Relaxed structures from a DFT study of Rh on Zn's site in MgZnSe2 (P-4m2)

They can include metastable forms and reference structures, such as a clean host or a free molecule. Learned potentials proposed many of the starting structures, and made any amorphous part.

A periodic cell (Mg12RhSe24Zn11, charge +1, net moment 2 μB), relaxed in DD-RSH-CAM with forces of up to 0.16 eV/Å left:
48
Lattice="-4.0806 -8.1612 -5.8158 4.0806 -8.1612 5.8158 -8.1612 4.0806 5.8158" pbc="T T T"
Mg -4.079 -8.153 -5.78
Rh -2.055 -6.115 -2.914
Zn -6.246 -6.105 -2.812
Se -2.058 -8.197 -1.675
Se -2.071 -4.044 -1.666
Se -2.027 -12.268 -1.486
Se -6.132 -8.191 -1.521
Se -6.172 -4.038 -1.471
Mg -4.086 -12.233 0
Mg 0.015 -12.226 0.027
Mg -8.143 -8.187 0.018
Mg -4.089 -8.16 -0.045
Mg -4.099 -4.106 -0.036
Mg -8.183 -4.076 0.078
Se -4.085 -10.18 1.485
Se -0.045 -10.156 1.471
Se -8.116 -6.147 1.515
Se -4.057 -6.137 1.469
Se -0.015 -6.132 1.458
Se -4.052 -2.062 1.462
Se -0.009 -2.083 1.451
Se -0.047 -14.265 1.649
Se -8.131 -2.027 1.665
Zn -10.196 -6.253 2.812
Zn -6.111 -10.193 2.921
Zn -2.069 -10.173 2.91
Zn -6.072 -6.153 2.917
Zn -2.034 -6.136 2.901
Zn -2.025 -2.067 2.885
Zn -5.988 -2.051 2.978
Se -2.067 -8.16 4.338
Se 2.04 -8.129 4.339
Se -6.084 -4.107 4.314
Se -2.025 -4.092 4.289
Se -6.095 0.007 4.319
Se -6.117 -12.21 4.366
Se -6.104 -8.173 4.354
Mg -8.165 -4.062 5.737
Mg -8.174 -0.035 5.743
Mg -0.017 -8.146 5.826
Mg -4.043 -4.075 5.819
Mg -4.085 -8.14 5.876
Se -4.066 -6.091 7.346
Se -0.03 -6.104 7.332
Se -4.073 -2.051 7.342
Zn -6.147 -5.984 8.638
Zn -6.134 -2.042 8.699
Zn -2.043 -6.088 8.771

A periodic cell (Mg12RhSe24Zn11, net moment 3 μB), relaxed in DD-RSH-CAM:
48
Lattice="-4.0806 -8.1612 -5.8158 4.0806 -8.1612 5.8158 -8.1612 4.0806 5.8158" pbc="T T T"
Zn -6.142 -6.122 -2.914
Rh -2.044 -6.119 -2.905
Se -2.044 -12.247 -1.511
Se -6.121 -8.161 -1.508
Se -2.041 -8.201 -1.483
Se -6.122 -4.085 -1.512
Se -2.044 -4.038 -1.482
Mg -8.158 -8.162 0.001
Mg -4.089 -8.167 0.006
Mg -8.157 -4.085 -0.001
Mg -4.092 -4.075 0.005
Mg 0.003 -4.075 0.004
Se -0.042 -14.28 1.48
Se -4.089 -10.205 1.511
Se -0.003 -10.204 1.505
Se -8.155 -6.122 1.507
Se -4.079 -6.121 1.499
Se 0.001 -6.12 1.494
Se -8.119 -2.038 1.487
Se -4.069 -2.036 1.508
Se 0.008 -2.036 1.504
Zn -6.123 -10.203 2.918
Zn -2.044 -10.2 2.907
Zn 2.033 -10.184 2.904
Zn -10.197 -6.135 2.902
Zn -6.114 -6.12 2.91
Zn -2.036 -6.119 2.899
Zn -6.1 -2.037 2.913
Zn -2.029 -2.04 2.905
Se -6.124 -12.242 4.321
Se -6.119 -8.159 4.314
Se -2.041 -8.156 4.303
Se 2.032 -8.153 4.307
Se -6.117 -4.079 4.312
Se -2.038 -4.081 4.305
Se -6.121 0.001 4.317
Mg -8.166 -8.153 5.807
Mg -4.075 -8.152 5.815
Mg -0.005 -8.16 5.816
Mg 4.071 -8.166 5.809
Mg -8.154 -4.085 5.818
Mg -4.075 -4.079 5.816
Mg -0.001 -4.08 5.815
Se -4.086 -6.116 7.324
Se -0.021 -6.119 7.32
Se -4.079 -2.039 7.323
Zn -2.05 -6.119 8.732
Zn -6.123 -2.04 8.718

A periodic cell (Mg12RhSe24Zn11, charge -1, net moment 2 μB), relaxed in DD-RSH-CAM:
48
Lattice="-4.0806 -8.1612 -5.8158 4.0806 -8.1612 5.8158 -8.1612 4.0806 5.8158" pbc="T T T"
Zn -2.025 -10.163 -2.867
Zn -6.254 -6.125 -2.89
Se -2.038 -8.122 -1.557
Se -2.053 -4.12 -1.56
Se -2.056 -12.242 -1.525
Se -6.132 -8.174 -1.486
Se -6.148 -4.08 -1.506
Mg -4.05 -4.094 -0.058
Mg -0.053 -4.087 -0.061
Mg -0.043 -12.256 0.023
Mg -4.071 -12.242 0.012
Mg -4.032 -8.15 -0.049
Mg -8.145 -8.159 0.051
Mg -8.136 -4.049 0.066
Se -0.252 -14.282 1.466
Se -4.105 -10.185 1.503
Se -0.023 -10.182 1.483
Se -8.129 -6.12 1.543
Se -4.077 -6.121 1.495
Se 0.005 -6.118 1.47
Se -3.979 -2.058 1.487
Se 0.052 -2.06 1.479
Se -7.92 -2.026 1.508
Rh -10.216 -2.039 2.579
Zn -2.052 -10.204 2.899
Zn 1.982 -10.237 2.949
Zn -6.085 -6.126 2.941
Zn -2.023 -6.114 2.88
Zn 2.02 -6.124 2.905
Zn -5.969 -2.041 2.934
Zn -1.959 -2.036 2.898
Zn -6.111 -10.199 2.959
Se 2.004 -8.16 4.295
Se -2.042 -8.146 4.289
Se -6.076 -4.085 4.343
Se -2.025 -4.081 4.31
Se -6.13 -12.227 4.385
Se -6.112 -8.163 4.373
Se -6.092 -0.002 4.354
Mg -0.017 -8.162 5.824
Mg 4.017 -8.145 5.841
Mg -8.197 -4.074 5.756
Mg -4.048 -4.091 5.85
Mg -4.04 -8.173 5.864
Se -0.123 -6.119 7.335
Se -4.121 -6.115 7.357
Se -4.066 -2.048 7.358
Zn -2.113 -6.112 8.79

A periodic cell (Mg12RhSe24Zn11, charge -2, net moment 1 μB), relaxed in DD-RSH-CAM:
48
Lattice="-4.0806 -8.1612 -5.8158 4.0806 -8.1612 5.8158 -8.1612 4.0806 5.8158" pbc="T T T"
Zn -1.996 -10.19 -2.757
Zn -6.265 -6.149 -2.82
Se -2.038 -4.136 -1.67
Se -2.023 -8.051 -1.631
Se -6.16 -4.077 -1.492
Se -1.858 -12.246 -1.4
Se -6.125 -8.221 -1.446
Mg -3.959 -8.182 -0.074
Mg -0.077 -8.174 -0.075
Mg -4.003 -4.089 -0.125
Mg -0.101 -4.127 -0.075
Mg -3.958 -12.275 0.007
Mg -8.159 -8.174 0.06
Mg -8.185 -4.044 0.052
Mg -0.071 -0.034 0.059
Se -4.023 -6.109 1.435
Se -0.315 -14.373 1.506
Se -4.094 -10.214 1.494
Se -0.049 -10.146 1.525
Se -8.171 -6.114 1.507
Se 0.013 -6.139 1.496
Se -7.845 -2.083 1.515
Se -3.962 -2.083 1.491
Se 0.09 -2.122 1.501
Rh -10.209 -1.607 2.006
Zn -6.075 -6.053 2.806
Zn -6.135 -10.195 2.898
Zn -2.023 -6.186 2.925
Zn -1.932 -2.063 2.894
Zn 1.963 -10.178 2.972
Zn -2.078 -10.148 2.955
Zn 2.019 -6.069 2.981
Zn -5.945 -2.051 2.978
Se -6.131 -8.094 4.165
Se -1.957 -4.11 4.322
Se -6.17 -12.209 4.363
Se -2.225 -8.144 4.409
Se 1.959 -8.134 4.353
Se -6.07 -4.106 4.352
Se -6.109 0.001 4.365
Mg -0.118 -8.179 5.83
Mg -4.015 -4.107 5.819
Mg -7.799 -8.259 6.092
Mg -4.451 -8.246 6.065
Se -4.114 -2.074 7.338
Se -4.141 -6.073 7.375
Se -0.119 -6.136 7.359
Zn -2.129 -6.11 8.777

A periodic cell (Mg12RhSe24Zn11, charge -3), relaxed in DD-RSH-CAM:
48
Lattice="-4.0806 -8.1612 -5.8158 4.0806 -8.1612 5.8158 -8.1612 4.0806 5.8158" pbc="T T T"
Mg -4.024 -8.16 -5.694
Zn -6.083 -6.118 -2.987
Rh -2.077 -6.168 -1.759
Se -2.085 -3.737 -1.66
Se -2.089 -8.599 -1.643
Se -6.069 -8.182 -1.574
Se -6.106 -4.084 -1.531
Se -1.977 -12.239 -1.445
Mg -0.234 -4.556 -0.287
Mg -3.869 -7.688 -0.241
Mg -0.297 -7.709 -0.235
Mg -3.898 -4.45 -0.191
Mg -4.037 -12.125 0.047
Mg -8.09 -4.004 0.073
Mg -0.001 -12.254 0.178
Se -0.067 -9.973 1.338
Se -0.02 -2.287 1.27
Se -8.077 -6.184 1.435
Se -4.026 -2.197 1.411
Se -4.06 -10.014 1.459
Se 0.096 -14.303 1.627
Se -4.153 -6.1 1.748
Se 0.083 -6.114 1.725
Se -8.239 -2.077 1.663
Zn -10.245 -6.341 2.643
Zn -6.079 -2.079 2.778
Zn -1.961 -2.061 2.786
Zn -6.024 -10.175 2.925
Zn -2.009 -10.178 2.865
Zn -2.021 -6.12 3
Zn -6.204 -6.107 3.09
Zn 2.125 -6.126 3.06
Se -6.074 -12.234 4.347
Se -2 -4.022 4.347
Se -6.11 -0.066 4.294
Se -6.135 -8.187 4.431
Se -2.036 -8.185 4.387
Se 2.116 -8.178 4.369
Se -6.174 -4.007 4.39
Mg -4.02 -0.051 5.74
Mg 0.045 -8.235 5.846
Mg -4.076 -4.027 5.796
Mg -4.067 -8.269 5.947
Se -4.029 -6.074 7.27
Se -0.029 -6.106 7.289
Se -4.036 -2.024 7.365
Zn -6.197 -5.939 8.504
Zn -2.038 -6.136 8.775

A periodic cell (Mg12RhSe24Zn11, charge +1, net moment 4 μB), relaxed in DD-RSH-CAM with forces of up to 0.14 eV/Å left:
48
Lattice="-4.0806 -8.1612 -5.8158 4.0806 -8.1612 5.8158 -8.1612 4.0806 5.8158" pbc="T T T"
Zn -6.175 -6.118 -2.855
Rh -2.043 -6.118 -2.912
Se -2.045 -8.172 -1.551
Se -2.042 -12.246 -1.509
Se -6.118 -8.168 -1.501
Se -6.12 -4.064 -1.489
Se -2.048 -4.067 -1.546
Mg -8.158 -8.164 0.006
Mg -4.104 -8.151 0.019
Mg -8.174 -4.098 -0.012
Mg -4.103 -4.091 0.031
Se -0.012 -14.278 1.543
Se -4.07 -10.199 1.495
Se -0.015 -10.205 1.49
Se -8.15 -6.117 1.5
Se -4.07 -6.124 1.514
Se -0.014 -6.124 1.503
Se -4.077 -2.04 1.506
Se -0.016 -2.038 1.491
Se -8.152 -2.034 1.55
Zn -6.12 -10.2 2.88
Zn -2.047 -10.193 2.908
Zn -10.203 -6.174 2.852
Zn -6.115 -6.127 2.908
Zn -2.039 -6.124 2.928
Zn -2.042 -2.049 2.918
Zn -6.065 -2.039 2.964
Se -6.116 -12.226 4.304
Se -6.117 -8.173 4.3
Se -2.042 -8.17 4.323
Se 2.038 -8.155 4.313
Se -6.12 -4.092 4.314
Se -2.042 -4.082 4.312
Se -6.122 0.013 4.32
Mg -0.003 -8.154 5.824
Mg -8.15 -8.14 5.783
Mg -4.091 -8.131 5.798
Mg -8.14 -4.071 5.825
Mg -4.076 -4.081 5.818
Mg -0.006 -4.08 5.814
Mg -8.143 -0.013 5.829
Se -4.074 -6.121 7.323
Se 0 -6.115 7.327
Se -4.087 -2.042 7.317
Zn -6.126 -6.066 8.673
Zn -2.038 -6.114 8.727
Zn -6.122 -2.04 8.71
Mg -4.068 -4.1 11.603

A periodic cell (Mg12RhSe24Zn11, charge +1, net moment 2 μB), relaxed in DD-RSH-CAM with forces of up to 0.11 eV/Å left:
48
Lattice="-4.0806 -8.1612 -5.8158 4.0806 -8.1612 5.8158 -8.1612 4.0806 5.8158" pbc="T T T"
Zn -6.208 -6.115 -2.846
Se -2.038 -8.116 -1.662
Se -2.025 -12.227 -1.491
Se -6.138 -8.176 -1.511
Se -6.137 -4.056 -1.498
Se -2.061 -4.046 -1.531
Mg -4.085 -12.23 -0.001
Mg -4.111 -8.116 -0.024
Mg -8.176 -4.108 0.001
Mg -4.107 -4.078 0.014
Se -4.058 -10.166 1.466
Se -0.03 -10.177 1.473
Se -8.126 -6.142 1.499
Se -4.068 -6.119 1.507
Se -0.014 -6.121 1.51
Se -0.014 -2.059 1.491
Se -4.071 -2.036 1.504
Se -0.04 -14.329 1.588
Se -8.133 -2.097 1.605
Zn -10.192 -6.198 2.807
Zn -6.106 -10.19 2.879
Zn -2.052 -10.185 2.907
Zn -6.101 -6.145 2.921
Zn -2.044 -6.131 2.934
Zn -2.042 -2.058 2.912
Rh -10.207 -2.016 2.883
Zn -6.036 -2.039 2.976
Se -6.116 -12.218 4.302
Se -6.113 -8.185 4.331
Se -2.058 -8.176 4.337
Se 2.035 -8.138 4.317
Se -6.094 -4.101 4.313
Se -2.037 -4.086 4.312
Se -6.117 0.017 4.316
Mg -8.142 -8.165 5.833
Mg -4.093 -8.167 5.848
Mg -0.006 -8.155 5.822
Mg -4.064 -4.089 5.828
Mg -8.129 -4.04 5.79
Mg -8.158 -0.014 5.806
Mg -4.08 -0.022 5.822
Mg -8.153 4.054 5.8
Se -4.084 -6.129 7.334
Se -0.012 -6.107 7.317
Se -4.081 -2.049 7.328
Zn -2.042 -6.107 8.728
Zn -6.14 -6.049 8.677
Zn -6.12 -2.03 8.714

A periodic cell (Mg12RhSe24Zn11, charge +2, net moment 3 μB), relaxed in DD-RSH-CAM:
48
Lattice="-4.0806 -8.1612 -5.8158 4.0806 -8.1612 5.8158 -8.1612 4.0806 5.8158" pbc="T T T"
Mg -4.073 -8.163 -5.797
Rh -2.058 -6.115 -2.925
Zn -6.271 -6.113 -2.786
Se -2.064 -8.204 -1.695
Se -2.077 -4.035 -1.679
Se -2.03 -12.273 -1.486
Se -6.135 -8.2 -1.503
Se -6.155 -4.028 -1.469
Mg -4.082 -12.232 -0.004
Mg -4.085 -8.153 -0.038
Mg -8.18 -4.081 0.042
Mg -4.09 -4.111 -0.02
Se -4.073 -10.181 1.481
Se -0.044 -10.163 1.473
Se -8.124 -6.133 1.522
Se -4.058 -6.138 1.487
Se -0.022 -6.136 1.471
Se -4.043 -2.057 1.469
Se -0.02 -2.083 1.456
Se -0.056 -14.268 1.685
Se -8.12 -2.023 1.696
Zn -10.212 -6.27 2.81
Zn -6.103 -10.188 2.891
Zn -2.064 -10.173 2.898
Zn -6.076 -6.154 2.909
Zn -2.035 -6.13 2.905
Zn 2.019 -6.122 2.889
Zn -2.026 -2.071 2.892
Zn -5.952 -2.048 2.993
Se -6.112 -12.201 4.343
Se -6.109 -8.18 4.341
Se -2.05 -8.166 4.338
Se 2.044 -8.123 4.341
Se -6.095 -4.113 4.314
Se -2.032 -4.095 4.304
Se -6.101 0.018 4.318
Mg -8.177 -4.061 5.745
Mg -8.152 -8.144 5.827
Mg -4.079 -8.129 5.833
Mg -0.003 -8.145 5.827
Mg -4.052 -4.072 5.816
Mg -8.181 -0.04 5.75
Mg -4.072 -0.027 5.832
Se -0.02 -6.102 7.332
Se -4.079 -2.052 7.349
Se -4.064 -6.106 7.355
Zn -6.154 -5.968 8.64
Zn -2.029 -6.086 8.757

A periodic cell (Mg12RhSe24Zn11, charge +2, net moment 1 μB), relaxed in DD-RSH-CAM:
48
Lattice="-4.0806 -8.1612 -5.8158 4.0806 -8.1612 5.8158 -8.1612 4.0806 5.8158" pbc="T T T"
Zn -6.306 -6.104 -2.767
Se -2.052 -8.031 -1.674
Se -2.059 -4.21 -1.665
Se -2.037 -12.221 -1.499
Se -6.145 -8.194 -1.521
Se -6.164 -4.027 -1.48
Mg -4.088 -12.22 -0.005
Mg -8.148 -8.183 0.037
Mg -4.139 -8.124 -0.012
Mg -8.188 -4.093 0.037
Mg -4.139 -4.147 0.004
Se -4.072 -10.168 1.468
Se -0.054 -10.166 1.47
Se -8.119 -6.123 1.521
Se -4.065 -6.14 1.52
Se -0.005 -6.13 1.524
Se -4.044 -2.075 1.452
Se -0.03 -2.078 1.451
Se -0.083 -14.269 1.645
Se -8.102 -2.028 1.676
Zn -10.206 -6.222 2.766
Rh -10.217 -2.037 2.757
Zn -6.104 -10.188 2.891
Zn -2.08 -10.16 2.906
Zn -6.086 -6.155 2.937
Zn -2.038 -6.133 2.939
Zn -2.04 -2.08 2.901
Zn -5.923 -2.054 3.024
Se -6.114 -12.201 4.338
Se -6.108 -8.187 4.343
Se -2.053 -8.17 4.342
Se 2.031 -8.178 4.329
Se -6.083 -4.111 4.324
Se -2.034 -4.089 4.307
Se -6.083 0.016 4.314
Mg -0.012 -8.152 5.83
Mg -8.155 -8.119 5.8
Mg -4.082 -8.118 5.833
Mg -4.044 -4.079 5.837
Mg -8.118 -4.027 5.792
Mg -8.116 -0.07 5.792
Mg -8.16 4.056 5.803
Se -0.021 -6.099 7.314
Se -4.077 -2.051 7.348
Se -4.059 -6.115 7.353
Zn -6.146 -6.016 8.594
Zn -6.114 -2.044 8.72
Zn -2.026 -6.084 8.759
